Calculated properties

1. orthorhombic CeB (space group Cmcm, orthorhombic): r2SCAN+rVV10 density 6.35 g/cc, E_coh per atom 5.66 eV per atom, density of states at the Fermi level 1.215 per eV per atom
2. tetragonal Sc2ZnGa8 (space group P4/mmm, tetragonal): r2SCAN density 6.21 g/cc, E_coh per atom 3.24 eV per atom, density of states at the Fermi level 0.356 per eV per atom
3. triclinic BaSb2F12 (space group P-1, triclinic): r2SCAN+rVV10 density 4.86 g/cc, energy above the convex hull of competing phases -52 meV atom⁻¹, E_coh per atom 4.17 eV per atom
4. MgNi2V2O8 (space group Cmce): r2SCAN density 4.45 g/cc, energy above the convex hull of competing phases -3 meV atom⁻¹, E_coh per atom 5.58 eV per atom
5. tetragonal Mg2ZnAs2 (space group I41/acd, tetragonal): r2SCAN+rVV10 density 3.95 g/cc, energy above the convex hull of competing phases 67 meV atom⁻¹, E_coh per atom 2.82 eV per atom
6. trigonal ScAsS (space group P3m1, trigonal): r2SCAN density 3.93 g/cc, energy above the convex hull of competing phases 105 meV atom⁻¹, E_coh per atom 4.75 eV per atom, density of states at the Fermi level 0.28 per eV per atom
7. tetragonal Mg2Be8Se7S3 (space group P-4m2, tetragonal): r2SCAN+rVV10 density 3.60 g/cc, energy above the convex hull of competing phases 50 meV atom⁻¹, E_coh per atom 4.23 eV per atom
8. orthorhombic Tm3Mg11 (space group Immm, orthorhombic): r2SCAN density 3.73 g/cc, density of states at the Fermi level 0.60 per eV per atom